First-principles data

* LiFeZr2O6 [Amm2]: DFT (PBEsol) (remark: not the ground state; doubtful) hole effective mass (harmonic mean over directions) 2.055 mₑ